{"formula": "terbium(III) formate (Tb(HCO₂)₃)", "sg": "R3m, rhombohedral", "case": "(112̄0) surface plane, O termination above H, C and O", "xc": "DFT-r2SCAN", "surface energy [J/m2]": 0.24}
{"formula": "Bi3Al5O12", "sg": "Ia-3d", "case": "Bi on Al's site, site 16a at 0 0 0", "xc": "DFT-HSE06", "remark": "further charges may be stable", "transition level above valence band (+2/0) [eV]": 1.32, "transition level below conduction band (+2/0) [eV]": 3.05}
{"formula": "CuGaTeS", "sg": "I212121", "case": "(011) surface, ending in Cu over Te, from the bulk band edges", "xc": "DFT-HSE06", "electron affinity [eV]": 3.97}
{"formula": "Y₃ONS₂", "sg": "C2/m, monoclinic", "case": "magnesium atom occupying an yttrium lattice site, Wyckoff 4i, x = 0.2, y = 0, z = 0.67, growth conditions giving the defect its lowest formation energy", "xc": "r2SCAN with HSE06 band edges", "remark": "further charges may be stable", "formation energy with Fermi level at valence band top (charge 0) [eV]": 2.30, "formation energy with Fermi level at valence band top (charge -1) [eV]": 3.10}